DFT results

With r2SCAN+rVV10, we obtain for the band of the bend of OH bonded to Ga and In (mixed with the bend of OH bonded to two Zn; the 4th highest in wavenumber of 4 such; 2 modes per cell) at the reacting site before the step O-SiH2(NEt2)* + H2O → O-SiH2(OH)* + HNEt2 (earlier: SiH2(NEt2)2 binds at O-H and loses NEt2 as HNEt2) on amorphous InGaZnO4 surface with 6.9 OH groups per nm² (1.2 nm² cell) (remark: such values missed their lab check in r2SCAN+rVV10; one small patch, and a learned potential made the glass) a harmonic wavenumber (intensity-weighted mean) of 760 cm-1.